Calculated properties

WTe₂ (Pa-3) was studied in MACE-MPA-0 (machine-learned potential) (remark: doubtful: it includes the strain energy of another functional's geometry), where its heat of formation equals 0.32 eV atom⁻¹. As measured, WTe2 (Pmn21) has a formation enthalpy of -38 kJ/mol, or -0.131 eV/atom (single crystal, 298.15 K, fluorine combustion calorimetry).
Within AM05, AlInO₃ (R3c) (biaxially strained by -0.8% in the (0001) plane) is found to have a directionally averaged hole effective mass (harmonic mean) of 2.437 m_0.